Calculated properties

With rev-vdW-DF2, we obtain for the elementary step CH3CCH* + * → CH2CCH* + H* on Ir(100) a length of the breaking C-H bond in the transition state of 1.45 Å, a magnitude of the imaginary vibrational wavenumber at the saddle point, slab kept rigid of 703 cm-1, a Q_ads^TS (Bader, net) of -0.28 e and a zero-point energy contribution to the forward activation barrier of -0.13 eV.
Calculations on the reaction (Cp)* → cyclo[CCHCHCHCH]* + H* on Al-terminated RuAl(100) precovered with 3.7 I per nm² (A = 1.07 nm²) with rev-vdW-DF2 yield a length of the breaking C-H bond in the transition state of 1.60 Å, a magnitude of the imaginary vibrational wavenumber at the saddle point, slab kept rigid of 1366 cm-1, a Q_ads^TS (Bader, net) of -1.27 e and a zero-point energy contribution to the forward activation barrier of -0.18 eV.